At the DFT (r2SCAN) level, a Zn atom (bonded to 5 O; 3.74 Å from the defect) at interstitial H (charge -1; as a hydroxyl; nearest metals Zn at 2.6 Å, In at 2.6 Å, In at 2.7 Å, Ga at 3.0 Å and In at 3.4 Å) in amorphous InGaZnO4 (cooled at 270 K/ps) (remark: such values missed their lab check; a learned potential made the glass; metals trap two of the electrons, and in HSE06 such forms are almost never as stable as charge +1) shows a C_Q(⁶⁷Zn) of 19.7 MHz and an EFG asymmetry parameter η of 0.89.
At the DFT (r2SCAN) level, a Zn atom (bonded to 4 O at 1.91 to 2.06 Å) in amorphous indium gallium zinc oxide with an atomic ratio of In:Ga:Zn = 5:1:6 (defect-free, quenched sample 3) (remark: such values missed their lab check; a learned potential made the glass) shows a C_Q(⁶⁷Zn) of 33.0 MHz and an EFG asymmetry parameter η of 0.34.
At the HSE06 on r2SCAN geometries level, a Zn atom (bonded to 4 O; 3.98 Å from the defect) at an O vacancy (charge 0; the missing O was bonded to 1 In, 1 Ga and 2 Zn; nearest metals Ga at 1.5 Å, Zn at 1.5 Å, Zn at 2.3 Å, In at 2.7 Å and Ga at 3.4 Å) in amorphous In-Ga-Zn oxide (In:Ga:Zn = 1:3:2) (remark: such values missed their lab check; a learned potential made the glass) shows a C_Q(⁶⁷Zn) of 31.8 MHz.
At the r2SCAN with semicore states level, a Zn atom (bonded to 4 O at 1.98 to 2.08 Å) in amorphous indium gallium zinc oxide with an atomic ratio of In:Ga:Zn = 2:1:1 (defect-free, quenched sample 5) (remark: such values missed their lab check; a learned potential made the glass) shows a C_Q(⁶⁷Zn) of 13.3 MHz.
According to LAK on r2SCAN geometries, a Zn atom (bonded to 4 O at 1.93 to 2.05 Å) in amorphous indium gallium zinc oxide with an atomic ratio of In:Ga:Zn = 1:1:4 (defect-free, quenched sample 2) (remark: such values missed their lab check; a learned potential made the glass) has a C_Q(⁶⁷Zn) of -17.7 MHz.
According to LAK on r2SCAN geometries, a Zn atom (bonded to 4 O; 2.29 Å from the defect) at interstitial H (charge +1; as a hydroxyl; nearest metals Zn at 2.3 Å, Zn at 2.4 Å, Zn at 2.5 Å, Zn at 2.6 Å and Zn at 2.7 Å) in amorphous In-Zn-O with In:Zn = 1:3 (remark: such values missed their lab check; a learned potential made the glass) has a C_Q(⁶⁷Zn) of -23.8 MHz.
According to DFT (r2SCAN), a Zn atom (bonded to 4 O at 1.91 to 2.00 Å) (the lower in coupling of 2 such) in amorphous indium gallium zinc oxide with an atomic ratio of In:Ga:Zn = 3:1:2 (defect-free, quenched sample 1) (remark: such values missed their lab check; a learned potential made the glass) has a C_Q(⁶⁷Zn) of 14.4 MHz and an EFG asymmetry parameter η of 0.65.
According to HSE06 on r2SCAN geometries, a Zn atom (bonded to 4 O; 2.89 Å from the defect) at an O vacancy holding two H (charge 0; as two H on metals; the missing O was bonded to 1 In, 1 Ga and 1 Zn; nearest metals Ga at 2.2 Å, Zn at 2.2 Å, In at 2.3 Å, Zn at 3.3 Å and Zn at 3.5 Å) in amorphous indium gallium zinc oxide with an atomic ratio of In:Ga:Zn = 1:3:6 (remark: such values missed their lab check; a learned potential made the glass) has a C_Q(⁶⁷Zn) of -14.7 MHz.